Simulation summary

Calculations on the reaction AlCpCl* → AlCl* + (Cp)* on Al-terminated RuAl(100) with harmonic transition-state theory on RPBE//rev-vdW-DF2 (remark: no saddle, and the path may rise further) yield a log10 k_fwd (s⁻¹) at 200 °C of 6.9, a log10 k_fwd (s⁻¹) at 300 °C of 7.7, a log10 k_fwd (s⁻¹) at 400 °C of 8.3 and a log10 of the reverse reaction rate per site in s⁻¹ at unit coverages and 300 °C of 7.3.